{"formula": "FeCo2Pt5", "sg": "Cmmm, orthorhombic", "xc": "DFT-r2SCAN", "formation enthalpy [eV per atom]": -0.20}
{"formula": "AgBiSiSe4", "sg": "C2, monoclinic", "case": "I-4 order", "xc": "DFT-HSE06", "remark": "doubtful: the cells may differ in a second way, such as a distortion that only some of them made, so their differences needn't come from the stated change", "computed bandgap [eV]": 1.08}
{"formula": "SnSSe", "sg": "C2/m", "xc": "rev-vdW-DF2", "V/N [A^3/atom]": 24.7}
{"formula": "Sr3SnTe4", "sg": "Pmm2", "xc": "DFT-PBEsol", "electron effective mass m* [m₀]": 0.34}